First-principles data

| Formula | Symmetry | Functional | Result |
|---|---|---|---|
| LiPaBr5 | #15 | HSE06 | calculated bandgap energy 3.27 eV |
| Gd2ZnPo2O6(SO4)2 | P-1 | r2SCAN | electron m* at 19° relative to [11−1] 42 m_0 |
| Pb2HgO2Cl2 | C2/m | r2SCAN+rVV10 shifted to the HSE06 gap | energy at which direct absorption first reaches 1 per micrometre 3.52 eV; calculated onset–gap separation (E_onset − E_gap) 0.33 eV; energy at which direct absorption first reaches 10 per micrometre 4.10 eV; α_dir(589 nm) 0.00 per μm; ideal solar cell efficiency for a 0.5 μm thick absorber with direct absorption only 1.3 % |
| CuAu4Al3 | #139 | r2SCAN | maximum ρλ over the transport axes 16.7 ×10⁻¹⁶ Ω m² |
| ScCu2Au | #139 | r2SCAN | dip position in the reflection spectrum 450 nm; dip reflectivity R_dip 42 % |
| Pt3Cu2Zn | #164 | r2SCAN | avg. Im ε_inter for λ from 800 to 2500 nm 30 |
| Sr8AsN4 | #12 | r2SCAN+rVV10 | electronic DOS at the Fermi energy 0.13 per eV per atom |
| Na4HF3 | #221 | r2SCAN shifted to the HSE06 gap | refractive index in the long-wavelength limit 1.40; electronic dielectric constant 1.96; real refractive index (589 nm) 1.41; constringence 49; energy at which direct absorption first reaches 1 per micrometre 6.98 eV; calculated onset–gap separation (E_onset − E_gap) 0.19 eV |
| Ba9Ta2(N3)N9 | #2 | r2SCAN | atomic volume 21.1 Å3/atom |
| Ba2P6O17 | #4 | r2SCAN | mean atoms-in-molecules (AIM) charge on Ba 1.74 e; mean atoms-in-molecules (AIM) charge on P 3.87 e; mean atoms-in-molecules (AIM) charge on O -1.57 e |
| Ba8P3NBr4 | #166 | r2SCAN+rVV10 shifted to the HSE06 gap | calculated onset–gap separation (E_onset − E_gap) 0.05 eV; energy at which direct absorption first reaches 10 per micrometre 2.59 eV; α_dir(589 nm) 4.0 per μm; ideal solar cell efficiency for a 0.5 μm thick absorber with direct absorption only 25.2 % |
| CsTlTcBr6 | #5 | r2SCAN+rVV10 | CBM effective mass 16.00 m_0 |
| PaFeNiH6 | #187 | HSE06 | calculated bandgap energy 0.00 eV |
| MgNi2 | #194 | r2SCAN | magnetic moment per atom 0.24 μB/atom |
| C8H24Br2N4 | #14 | r2SCAN+rVV10 shifted to the HSE06 gap | refractive index at 589 nm for light polarized at 10° to a 1.65; refractive index at 589 nm nearly normal to the ab plane 1.66; real part of the refractive index for E ∥ b at 589 nm 1.66 |
| SrCdIn2Cl6 | #99 | r2SCAN+rVV10 shifted to the HSE06 gap | energy at which direct absorption first reaches 1 per micrometre 4.57 eV; calculated onset–gap separation (E_onset − E_gap) 0.44 eV; energy at which direct absorption first reaches 10 per micrometre 4.89 eV; α_dir(589 nm) 0.00 per μm; ideal solar cell efficiency for a 0.5 μm thick absorber with direct absorption only 0.0 % |